Compound & Space group & Case & Method & Result \\
\hline
hexagonal Ag2O & P-3m1 & +1.5% biaxial strain in the (0001) plane & PET-MAD-S 1.6 (machine-learned potential) & strain energy per atom 1.637 meV per atom; average of the two in-plane principal stresses (tension taken as positive) 1.197 GPa \\
rock-salt AgCl & Fm-3m & +3% biaxial strain in the (110) plane, other dimensions held & PBE+D3(BJ) & strain energy per atom 11.37 meV per atom; average of the two in-plane principal stresses (tension taken as positive) 2.654 GPa \\
CFTS (Cu2FeSnS4) & #42 & +1.5% uniaxial deformation along [100] & MACE-MPA-0 (machine-learned potential) & strain energy per atom 0.887 meV per atom; stress along the uniaxial loading direction (positive for tension) 0.945 GPa \\
ScMg2Se3F & #187 & +3% biaxial strain in (0001), no Poisson relaxation & rSCAN & strain energy per atom 20.12 meV per atom; average of the two in-plane principal stresses (tension taken as positive) 5.561 GPa \\
CuAu-ordered AlGaN2 & #115 & (001) in-plane biaxial strain of -2% & LDA & strain energy per atom 8.063 meV per atom; average of the two in-plane principal stresses (tension taken as positive) -5.907 GPa \\
Ni7Au & P4/mmm & -4.5% biaxial strain in the (001) plane, other dimensions held & SevenNet-l3i5 (machine-learned potential) & strain energy per atom 71.27 meV per atom; average of the two in-plane principal stresses (tension taken as positive) -24.24 GPa \\
RuNiSi2 & P21 & -1% uniaxial strain along [010] & PBEsol & strain energy per atom 0.919 meV per atom; stress along the uniaxial loading direction (positive for tension) -2.421 GPa \\
CuFeCl4 & - & sheet, +1% biaxial strain in its plane & SevenNet-l3i5 (machine-learned potential) & strain energy per atom 0.879 meV per atom; mean normal membrane stress (tension positive) 0.373 N/m \\
cubic calcium titanate & - & (001) in-plane biaxial strain of +2% & rigid-ion Morse (force field) & strain energy per atom 8.258 meV per atom; average of the two in-plane principal stresses (tension taken as positive) 5.599 GPa \\
Pb4Te3Se & Pm-3m & +2% uniaxial strain along [110] & LDA & strain energy per atom 1.988 meV per atom; stress along the uniaxial loading direction (positive for tension) 1.086 GPa \\
LaAsTe & Pnma & +3.6% biaxial strain in the (001) plane, other dimensions held & PET-OMat-S (machine-learned potential) & strain energy per atom 30.70 meV per atom; average of the two in-plane principal stresses (tension taken as positive) 4.301 GPa \\
B2NP & #8 & -2.4% uniaxial deformation along [001] & SevenNet-0+D3(BJ) (machine-learned potential) & strain energy per atom 4.324 meV per atom; stress along the uniaxial loading direction (positive for tension) -5.941 GPa \\
ferroelectric lithium tantalate & - & (0001) in-plane biaxial strain of +2.4% & PBE & strain energy per atom 8.433 meV per atom; average of the two in-plane principal stresses (tension taken as positive) 4.964 GPa \\
fluorite cadmium fluoride & - & (111) in-plane biaxial strain of +1.6% & PBE & strain energy per atom 1.509 meV per atom; average of the two in-plane principal stresses (tension taken as positive) 1.303 GPa \\
Sc2InN3 & P4/mmm & +1.5% uniaxial strain along [001] & r²SCAN & strain energy per atom 2.161 meV per atom; stress along the uniaxial loading direction (positive for tension) 3.797 GPa \\
α-quartz silica & - & +3% uniaxial deformation along [0001] & PET-MAD-S 1.6 (machine-learned potential) & strain energy per atom 3.553 meV per atom; stress along the uniaxial loading direction (positive for tension) 3.010 GPa \\
Nb3Ru2Al7 & #69 & (100) in-plane biaxial strain of -0.5% & MACE-MPA-0 (machine-learned potential) & strain energy per atom 0.683 meV per atom; average of the two in-plane principal stresses (tension taken as positive) -1.367 GPa \\
HfSn3S8 & - & sheet, +2% biaxial strain in its plane & PBEsol & strain energy per atom 7.716 meV per atom; mean normal membrane stress (tension positive) 1.601 N/m \\
B2NAs & P-4m2 & +1% biaxial strain in the (110) plane, other dimensions held & PBEsol & strain energy per atom 2.851 meV per atom; average of the two in-plane principal stresses (tension taken as positive) 4.966 GPa \\
MgLa2O4 & #139 & (001) in-plane biaxial strain of +1.6% & LAK & strain energy per atom 4.509 meV per atom; average of the two in-plane principal stresses (tension taken as positive) 3.566 GPa \\
WMoS4 & - & sheet, -0.5% in-plane biaxial strain & MACE-MPA-0+D3(BJ) (machine-learned potential) & strain energy per atom 0.922 meV per atom; mean normal membrane stress (tension positive) -1.023 N/m \\
WZ indium phosphide & - & (11-20) in-plane biaxial strain of -1% & Vashishta (force field) & strain energy per atom 1.888 meV per atom; average of the two in-plane principal stresses (tension taken as positive) -1.097 GPa \\
BN & Fmm2 & -2% uniaxial strain along [010] & vdW-DF-cx & strain energy per atom 0.614 meV per atom; stress along the uniaxial loading direction (positive for tension) -1.270 GPa \\
TaVN2 & #174 & +0.75% uniaxial deformation along [1-100] & r²SCAN & strain energy per atom 0.680 meV per atom; stress along the uniaxial loading direction (positive for tension) 3.053 GPa \\
zirconium nitride fluoride (ZrNF) & #216 & +0.5% uniaxial deformation along [001] & PET-OMat-S (machine-learned potential) & strain energy per atom 0.355 meV per atom; stress along the uniaxial loading direction (positive for tension) 1.882 GPa \\
SnSi4CGe4 & #8 & +1.6% biaxial strain in (001), no Poisson relaxation & PET-MAD-S 1.6 (machine-learned potential) & strain energy per atom 6.158 meV per atom; average of the two in-plane principal stresses (tension taken as positive) 3.024 GPa \\
ZrTaCu2 & #99 & +3% biaxial strain in (001), no Poisson relaxation & EAM (force field) & strain energy per atom 23.15 meV per atom; average of the two in-plane principal stresses (tension taken as positive) 7.661 GPa \\
Ta5Nb5Si6 & #82 & (001) in-plane biaxial strain of +1.6% & MACE-MPA-0 (machine-learned potential) & strain energy per atom 10.23 meV per atom; average of the two in-plane principal stresses (tension taken as positive) 6.234 GPa \\
Pt2Ru3 & #139 & (001) in-plane biaxial strain of -0.8% & SevenNet-l3i5 (machine-learned potential) & strain energy per atom 1.746 meV per atom; average of the two in-plane principal stresses (tension taken as positive) -2.413 GPa \\
Sc2Mo4Al3C3 & #63 & (001) in-plane biaxial strain of +1.6% & SevenNet-0 (machine-learned potential) & strain energy per atom 4.528 meV per atom; average of the two in-plane principal stresses (tension taken as positive) 3.129 GPa \\
InGaO3 & #161 & (11-20) in-plane biaxial strain of -3% & PET-MAD-S 1.6+D3(BJ) (machine-learned potential) & strain energy per atom 20.49 meV per atom; average of the two in-plane principal stresses (tension taken as positive) -10.57 GPa \\
zirconium silicate (ZrSiO4) & #141 & (001) in-plane biaxial strain of +0.75% & rigid-ion Morse (force field) & strain energy per atom 2.090 meV per atom; average of the two in-plane principal stresses (tension taken as positive) 4.031 GPa \\